Simulation summary

[r2SCAN+rVV10] CsGeIBr2 [P4/mmm, tetragonal]: Cs 5p orbital occupancy per atom = 6.0, VBM-referenced center of mass of the occupied Cs 5p partial DOS = -8.78 eV, Ge 4s orbital occupancy per atom = 1.9, VBM-referenced center of mass of the occupied Ge 4s partial DOS = -7.65 eV, Ge 4p orbital occupancy per atom = 1.8, I 5p orbital occupancy per atom = 5.3